1. SrRhPdP2 (I-4m2, no. 119): DFT-r2SCAN λ_dip (reflectance) 450 nm, reflectivity at the bottom of the spectral dip 39 %
2. Ag2CuSnS4 (I-4, no. 82): DFT-r2SCAN λ_dip (reflectance) 460 nm, reflectivity at the bottom of the spectral dip 18 %
3. PaOsSn (P-62m, no. 189): DFT-r2SCAN λ_dip (reflectance) 720 nm, reflectivity at the bottom of the spectral dip 49 %
4. SrAg3Au (I4mm): DFT-r2SCAN λ_dip (reflectance) 700 nm, reflectivity at the bottom of the spectral dip 60 %
5. Sr2AgGa2 (Amm2): DFT-r2SCAN λ_dip (reflectance) 510 nm, reflectivity at the bottom of the spectral dip 40 %
6. Y6N5 (C2/m, no. 12): DFT-r2SCAN λ_dip (reflectance) 630 nm, reflectivity at the bottom of the spectral dip 18 %
7. BaHfPt (P4/nmm, no. 129): DFT-r2SCAN λ_dip (reflectance) 480 nm, reflectivity at the bottom of the spectral dip 36 %
8. Ag3BS4 (Pmn2_1, no. 31): DFT-r2SCAN λ_dip (reflectance) 490 nm, reflectivity at the bottom of the spectral dip 8 %
9. Ta4Co3 (P6/mmm, no. 191): DFT-r2SCAN λ_dip (reflectance) 570 nm, reflectivity at the bottom of the spectral dip 58 %
10. Sr2Pd3ZnAs4 (P-4m2, no. 115): DFT-r2SCAN λ_dip (reflectance) 490 nm, reflectivity at the bottom of the spectral dip 27 %
11. rock-salt EuSe (Fm-3m): r2SCAN+rVV10 λ_dip (reflectance) 630 nm, reflectivity at the bottom of the spectral dip 15 %
12. HfNi2As (P6_3/mmc, no. 194): DFT-r2SCAN λ_dip (reflectance) 460 nm, reflectivity at the bottom of the spectral dip 40 %
13. YNiZnSi2 (I-4m2, no. 119): DFT-r2SCAN λ_dip (reflectance) 550 nm, reflectivity at the bottom of the spectral dip 43 %
14. Sc4Ru2PdIn (R-3m, no. 166): DFT-r2SCAN λ_dip (reflectance) 440 nm, reflectivity at the bottom of the spectral dip 41 %
15. ZrPtAg (I4mm): DFT-r2SCAN λ_dip (reflectance) 410 nm, reflectivity at the bottom of the spectral dip 35 %
16. La3Rh2Zn (P4/mmm, no. 123): DFT-r2SCAN λ_dip (reflectance) 650 nm, reflectivity at the bottom of the spectral dip 47 %
17. Ca4AuBiO (I4mm, no. 107): r2SCAN+rVV10 λ_dip (reflectance) 750 nm, reflectivity at the bottom of the spectral dip 11 %
18. Ce2SnH2 (I4/mmm): DFT-r2SCAN λ_dip (reflectance) 630 nm, reflectivity at the bottom of the spectral dip 45 %
19. La2PdCu3 (Fmmm, no. 69): DFT-r2SCAN λ_dip (reflectance) 580 nm, reflectivity at the bottom of the spectral dip 41 %
20. YMgAl (Imma, no. 74): DFT-r2SCAN λ_dip (reflectance) 430 nm, reflectivity at the bottom of the spectral dip 50 %
21. La6Pt2AsSe3 (C2/m): r2SCAN+rVV10 λ_dip (reflectance) 660 nm, reflectivity at the bottom of the spectral dip 18 %
22. Ta3WIr4 (Pmmm): DFT-r2SCAN λ_dip (reflectance) 720 nm, reflectivity at the bottom of the spectral dip 43 %
23. BaMg2Ag4Zn (R-3m, no. 166): DFT-r2SCAN λ_dip (reflectance) 550 nm, reflectivity at the bottom of the spectral dip 63 %
24. Zr2RuCu (P4/mmm, no. 123): DFT-r2SCAN λ_dip (reflectance) 410 nm, reflectivity at the bottom of the spectral dip 45 %